Computed values

Task: estimate the r²SCAN+U result for tetragonal TaMoO₄ [I4₁md].
Answer: energy above hull (E_hull) 205 meV atom⁻¹, mass density 8.09 g/cm3 and E_form (SOC) -2.517 eV per atom